DFT results

Q: What does the study of doping limits (r2SCAN, against HSE06's band edges) give for YInP2O8 (I-4m2)?
A: The n-type doping limit below the CBM is 0.22 eV and the p-type doping limit above the VBM is 1.01 eV.

Task: estimate the the study of doping limits (r2SCAN, against HSE06's band edges) result for In2Sc4O9 (P-3c1).
Answer: n-type doping limit below the CBM 1.03 eV